| crystal | symmetry | system | method | remark | result |
|---|---|---|---|---|---|
| amorphous mixed oxide of indium, gallium and zinc in the atomic proportions 1:3:6 | - | O atom (bonded to 1 In, 1 Ga and 2 Zn; 2.93 Å from the defect) at an O vacancy holding one H (charge +1; as H on metal; the missing O was bonded to 1 In, 2 Ga and 1 Zn; nearest metals Ga at 1.8 Å, Zn at 1.9 Å, In at 2.6 Å, Ga at 2.9 Å and Ga at 3.3 Å) | r²SCAN | such values missed their lab check; a learned potential made the glass; includes a lasting rearrangement of the glass | nuclear quadrupole coupling constant C_Q of ¹⁷O 2.30 MHz; EFG asymmetry parameter η 0.47 |
| the sublimation 1/2 Ga2(NMe2)4(Me)2(s) → GaC5H15N2(g) | - | molecular crystal, space group P21/c, 4 formula units per primitive cell, an ordered model of a disordered crystal | rev-vdW-DF2 | this method missed its lab check on differences between like compounds; this functional's sublimation energies depend on the pseudopotentials | sublimation energy excluding zero-point and thermal contributions 133.1 kJ/mol; latent heat of sublimation at 298 K 127.8 kJ/mol |
| Mo | #229 | freestanding 1.12-nm-thick (110)-oriented thin film, 5 atomic layers thick, top surface covered by an ordered chlorine overlayer at 7.1 atoms nm⁻², T = 300 K, current ∥ [001] | r²SCAN | not checked against measurements; the adsorbed atoms are so close that they probably repel and overlap | ballistic conductance divided by width (G_b/W) 12.4 G₀/nm; ballistic conductance per unit cross-sectional area 0.864 ×10¹⁵ S/m²; bulk-normalized ballistic conductance per area 0.702; conductivity relative to bulk at the same constant relaxation time 0.524; ballistic conductance relative to the clean film along the same crystal direction 0.635 |
| Ti_Al in the Mo(110)/a-Al2O3/Mo(110) stack | - | at interface 1, 2.6 Å from the electrode's outer plane, bonded to 4 O, 8.9×10¹³ per cm² | PBEsol | one site in one model; not checked against measurements | formation energy at the electrode's Fermi level (against hcp Ti and fcc Al) 0.21 eV |
| CH3CCH* dissociation into CH3CC* and H* on the Si-terminated C49-TiSi2(021) surface (a < c < b) | - | - | rev-vdW-DF2 | - | length of the breaking C-H bond in the transition state 1.54 Å; absolute value of the transition-state imaginary frequency, frozen slab 968 cm^-1; net adsorbate charge at the transition state from Bader analysis -2.05 e; ΔE_ZPE‡ for the forward reaction -0.17 eV |
| Au3Ca5 | #140 | r2SCAN-relaxed structure | HSE06 + Boltzmann transport with a constant relaxation time | the same calculation in r2SCAN missed its lab check on Hall coefficients for a constant mean free path; a component's sign depends on the scattering that is assumed | ordinary low-field Hall coefficient R_H for B ∥ a at 295 K (negative for electrons) -11.5 ×10⁻¹⁰ m³/C; ordinary Hall resistivity per unit field ρ_H/B at 295 K for weak B along c (negative for electron-like conduction) -3.07 ×10⁻¹⁰ m³/C; orientation-averaged normal Hall coefficient at 295 K (low field, negative for n-type conduction) -8.70 ×10⁻¹⁰ m³/C |
| bare (100)-oriented silicon surface with asymmetric dimers in a primitive (2×2) pattern | - | O atom (bonded to H and C) of intact adsorbed CF3COOH, surface coverage 0.85 nm⁻² | r2SCAN+rVV10 | at best metastable, as a reacted form is lower | O-H bond distance 0.97 Å; O-C bond distance 1.39 Å; height above the topmost non-hydrogen atom of the adsorbate-free surface 1.8 Å |
| hydroxyl-covered monoclinic ZrO2(-111) with a bridging OH density of 4.5 × 10¹⁴ cm⁻² | - | N atom (bonded to 2 C and Si, and to Zr of the surface) of intact adsorbed SiMe3(NMe2), surface coverage 0.75 nm⁻² | r2SCAN on r2SCAN+rVV10 geometries | a bond of the surface opens | N Bader charge (ground state) -1.49 e; q_Bader(N) with the core hole (hole charge included) -1.31 e; change in adsorbate Bader electron population from the ground state to the core-hole state (overestimates electron transfer) 0.13 |
| gaseous SiF(NH3) | - | name: amminefluorosilicon | ωB97X-D3(BJ) | - | R_Si–F 1.662 Å; R_Si–N 2.093 Å; ∠F–Si–N 87 deg |
| HCHO adsorbed on Si-terminated PtSi(011) (axes b < a < c) | - | - | RPBE//rev-vdW-DF2 | the same calculation in rev-vdW-DF2 missed its lab check | ΔE_ads (negative for stable adsorption) -1.51 eV; E_f [CH4(g)/H2O(g)/H2(g) reference] 0.86 eV |
| a-InGaZnO4 (cooling rate 3 K/ps) | - | O atom (bonded to 1 Ga and 2 Zn; 3.80 Å from the defect) at interstitial H (charge -1; as a hydroxyl; nearest metals Ga at 2.6 Å, Ga at 2.6 Å, Zn at 3.1 Å, Zn at 3.1 Å and Zn at 3.2 Å) | r²SCAN | such values missed their lab check; a learned potential made the glass; metals trap two of the electrons, and in HSE06 such forms are almost never as stable as charge +1; includes a lasting rearrangement of the glass | nuclear quadrupole coupling constant C_Q of ¹⁷O 5.40 MHz; EFG asymmetry parameter η 0.36 |
| hexagonal GaN | - | Pd at the Ga position (PdGa) | HSE06 | - | emission bandwidth at 300 K for hole capture by a center of charge -1 0.46 eV |
| β-Si3N4 | P63/m | Ge on N's site, charge +2, spin 1/2, on the N site with 3 Si at a mean 1.73 Å, about C1 symmetry, nucleus: Si with 3 N at 1.69 to 1.72 Å and 1 Ge at 2.23 Å, 2.23 Å from the atom with the most spin | r2SCAN on HSE06 geometries | this charge is never the stable one | spin-up minus spin-down electron count in the atom's Voronoi cell 0.027 electrons |
| CH3NH(ads) → CH3(ads) + NH(ads) on mixed-terminated (N/Ti) TiN(100) | - | - | harmonic transition-state theory on RPBE//rev-vdW-DF2 | - | decadic logarithm of the forward rate coefficient in s⁻¹ at 200 °C -12.7; decadic logarithm of the forward rate coefficient in s⁻¹ at 300 °C -8.2; decadic logarithm of the forward rate coefficient in s⁻¹ at 400 °C -5.0; log10 k_b (s⁻¹ per site, unit coverages) at 300 °C -5.1 |
| bare NiSi(010), in the setting Pnma, whose b is the shortest axis | - | surface Ni atom (bonded to 4 Si, and to C and Mo of the adsorbate; 0.1 Å above the adsorbate-free surface's top heavy atom) beside intact adsorbed Mo(CO)6, coverage 0.89 per nm² | r2SCAN on r2SCAN+rVV10 geometries | the thin slab distorts; the surface is metastable, as it has a lower form; at best metastable, as a reacted form is lower; a bond of the surface opens | Ni Bader charge (ground state) -0.30 e; q_Bader(Ni) with the core hole (hole charge included) 0.03 e |
| SnO2 (P42/mnm) heavily doped with Hf to 1.1×10²¹ cm⁻³ (4.17% substitution of Sn) | - | neutral dopants in a periodic supercell, undoped r2SCAN lattice parameters, without SOC | HSE06 on r2SCAN geometries | not checked against measurements | electron–dopant scattering potential (rms matrix element × cell volume) for states 0.65 Å⁻¹ apart and 1.50 eV from the band edge 66 eV Å³ |